formula  case  theory  average dynamical charge of Zr, Born (transverse) [e]  average dynamical charge of O, Born (transverse) [e]  average dynamical charge of Se, Born (transverse) [e]
monoclinic (P21/c) ZrO2 with Se on 3.12% of the anion sites  variable-cell relaxation to zero stress, Zr32O62Se2 supercell  r2SCAN+rVV10  5.33  -2.69  -1.83